Calculated properties

compound  case  method  remark  result
amorphous SiO2 with 4.1 OH per nm²  reaction O-H* + O-POCl2* → (O)2POCl* + HCl (later ligand exchange; following O-H* + POCl3 → O-POCl2* + HCl; the grafted P is bonded to one O of the surface), 1.45 nm² cell  transition-state theory on r2SCAN+rVV10  this method missed its lab check on barriers; one patch of a glass that a learned potential made  decadic logarithm of the kinetic constant for passing over the barrier, k in s⁻¹, at 100 °C -13.2; decadic logarithm of the kinetic constant for passing over the barrier, k in s⁻¹, at 200 °C -8.0; decadic logarithm of the kinetic constant for passing over the barrier, k in s⁻¹, at 300 °C -4.6; decadic logarithm of the kinetic constant for passing over the barrier, k in s⁻¹, at 400 °C -2.2
otherwise H-terminated Si(001)-(2×1)  reaction CH3* + H* → CH4(g) (recombinative desorption) at facing atoms of two dimer rows (Si-CH3 and Ge-H), lateral cell size 2.36 nm²  transition-state theory on HSE06-D3(BJ)//r2SCAN+rVV10  r2SCAN+rVV10 missed its lab check on barriers  barrier-crossing rate constant at 400 °C expressed as log10(k/s⁻¹) -7.9; barrier-crossing rate constant at 600 °C expressed as log10(k/s⁻¹) -3.1; barrier-crossing rate constant at 800 °C expressed as log10(k/s⁻¹) -0.2; barrier-crossing rate constant at 1000 °C expressed as log10(k/s⁻¹) 1.9